Calculated properties

When a 6-atom bismuth nucleus on the clean ZrN(100) surface (lowest form found, unreacted with the surface) is calculated with r2SCAN+rVV10 (remark: this method missed its lab check; the program warned about an electronic state; the flat form isn't level), the detachment energy of one atom to an isolated adatom is -0.14 eV.
When a 3-atom Sb cluster on Ru(0001), with a quarter layer of O in hcp hollows (2×2) (lowest form found, unreacted with the surface) is calculated with RPBE (remark: the same calculation in r2SCAN+rVV10 missed its lab check; rests on an intact structure that is metastable against reacting with the surface), the detachment energy of one atom to an isolated adatom is 0.02 eV.
When a cluster of 4 iron atoms on hydroxylated monoclinic HfO2(-111) with 2.3 terminal OH per nm² and 2.3 bridging OH per nm² (lowest form found, unreacted with the surface) is calculated with r2SCAN+rVV10 (remark: this method missed its lab check; may include a change of the surface itself; rests on an intact structure that is metastable against reacting with the surface), the detachment energy of one atom to an isolated adatom is 0.99 eV.
We ran RPBE on Mg_4 cluster on the clean W-terminated WC(0001) surface (lowest form found, unreacted with the surface) (remark: the same calculation in r2SCAN+rVV10 missed its lab check; the program warned about an electronic state) and found that its detachment energy of one atom to an isolated adatom is 0.38 eV.
We ran r2SCAN+rVV10 on Mn_4 on unpassivated Si(100) p(2×2) (buckled-dimer reconstruction) (lowest form found, unreacted with the surface) (remark: this method missed its lab check; an atom lies within the surface; may include a change of the surface itself; the intact adatom is only metastable; its magnetic state differs between methods; the flat form isn't level) and found that its detachment energy of one atom to an isolated adatom is 0.23 eV.
We ran DFT-PBEsol on a 5-atom Mg cluster on hydroxylated α-Al2O3(0001), with 15.3 bridging OH per nm² (lowest form found, unreacted with the surface) (remark: the same calculation in r2SCAN+rVV10 missed its lab check; may include a change of the surface itself) and found that its detachment energy of one atom to an isolated adatom is 0.49 eV.
We ran rev-vdW-DF2 on In_5 on unpassivated Ge(100) p(2×2) (buckled-dimer reconstruction) (lowest form found, unreacted with the surface) (remark: the same calculation in r2SCAN+rVV10 missed its lab check; may include a change of the surface itself; a cluster changed between flat and heaped in this method; the flat form isn't level) and found that its detachment energy of one atom to an isolated adatom is 0.17 eV.
We ran r2SCAN+rVV10 on a cluster of 3 Ru atoms on the bare monoclinic WO3(001) surface (lowest form found, unreacted with the surface) (remark: this method missed its lab check; an atom lies within the surface; may include a change of the surface itself) and found that its detachment energy of one atom to an isolated adatom is 0.63 eV.
We ran r2SCAN+rVV10 on Re6 cluster on defective freestanding 1L-MoS2, with 1 of every 16 top-face S atoms missing (lowest form found, unreacted with the surface) (remark: this method missed its lab check; each separated part has a vacancy of its own; rests on an intact structure that is metastable against reacting with the surface) and found that its detachment energy of one atom to an isolated adatom is 1.62 eV, its fragmentation energy into adsorbed clusters of 4 and 2 atoms is 2.13 eV and its fragmentation energy into adsorbed clusters of 3 and 3 atoms is 3.77 eV.